First-principles data

r²SCAN+rVV10 run on one Y atom on free-standing monolayer 1H-WS2 with a vacancy of one W and three of its S neighbours (cut from the upper face) (remark: this method missed its lab check) finished: binding energy at the most stable site, relative to the free atom (positive = bound) = 6.84 eV, energy of the transition state for crossing the sheet, with the free atom as zero = -6.00 eV, most favorable site energy measured from bulk yttrium = -2.51 eV, formation energy of the pass-through transition state, referenced to bulk Y = -1.66 eV, most favorable site energy, adatom on the perfect sheet as reference = -4.86 eV, energy change from an adatom on the pristine sheet to the transition state for crossing the sheet = -4.02 eV
ωB97M-V/SMD//B3LYP-D4 run on breaking of the Si-O bond in a cluster model of SiO2, SiF3-OSiF3, on reaction with HF in the aqueous phase, 3 extra explicit H2O, [etchant] = 1 M, associative pathway (remark: this method missed its lab check; no saddle was found, so a constrained structure stands in for it) finished: ΔG(isolated reactants → TS3) at 25 °C with Si-O bond breaking and H transfer in TS3 = 3.5 kJ/mol